{"compound": "As2CoAlO6", "space_group": "Pmm2", "method": "rev-vdW-DF2", "remark": "doubtful", "direction-averaged hole mass mh (harmonic mean) [m_e]": 1.482}
{"compound": "demicheleite-(I) (BiSI)", "space_group": "Pnma, No. 62", "system": "[100] axis strained uniaxially by -1.5%", "method": "LDA", "remark": "doubtful", "direction-averaged hole mass mh (harmonic mean) [m_e]": 0.651}
{"compound": "YOBiS2", "space_group": "P4/nmm, No. 129", "method": "MACE-MPA-0+D3(BJ) (machine-learned potential)", "cell volume per atom [Å^3/atom]": 21.1}
{"compound": "TiTa2CN2", "space_group": "Pm, No. 6", "method": "PBE", "mean distance between the titanium site and the 6 closest atoms [Å]": 2.161}
{"compound": "AlFeLa2O6", "space_group": "Pmmm, No. 47", "method": "vdW-DF-C09", "net magnetization [Bohr magnetons per atom]": 0.25}
{"compound": "Hg4STe3", "space_group": "P-4m2, No. 115", "method": "Stillinger-Weber (force field)", "lowest ω_opt(Γ) (< 0 if imaginary) [cm-1]": 37.30}
{"compound": "ScMgS2I", "space_group": "I-4m2, No. 119", "system": "using the MgScSe2I cell parameters", "method": "PBEsol", "static εr": 16.0}
{"compound": "Au2Cu2InSb", "space_group": "I4mm", "method": "revTPSS", "electronic density of states near the Fermi level (within about 0.2 eV) [states/eV per atom]": 0.306}
{"compound": "Zn2AsI", "space_group": "R3m, No. 160", "method": "PBE+D3(BJ)", "unit-cell parameter a [Å]": 4.177, "unit-cell edge length c [Å]": 21.39, "ρ [g/cm³]": 5.127, "nearest-neighbor distance averaged over all atoms [Å]": 2.481}
{"compound": "B2 AlNi", "space_group": "Pm-3m, No. 221", "system": "at a pressure of 12 GPa", "method": "PBE", "electronic density of states near the Fermi level (within about 0.2 eV) [states/eV per atom]": 0.387, "mean carrier speed at the Fermi energy [10⁵ m/s]": 7.649}
{"compound": "Al3AsSb2", "space_group": "P3m1", "method": "PBE", "direction-averaged hole mass mh (harmonic mean) [m_e]": 0.172, "polycrystalline shear modulus in the Voigt-Reuss-Hill approximation [GPa]": 32.14, "VRH-averaged elastic modulus E [GPa]": 80.56, "elastic stiffness constant C11 [GPa]": 101.7, "elastic stiffness constant C12 [GPa]": 32.48}
{"compound": "TiCuRbN2", "space_group": "P-4m2, No. 115", "system": "[100] axis strained uniaxially by +3%", "method": "r2SCAN", "unit-cell edge length c [Å]": 6.481, "ρ [g/cm³]": 4.400, "nearest-neighbor distance averaged over all atoms [Å]": 2.192, "smallest first-neighbour distance of rubidium [Å]": 2.931, "maximum first-shell bond length around rubidium [Å]": 3.694, "mean lateral strain ε_lat [%]": -0.754}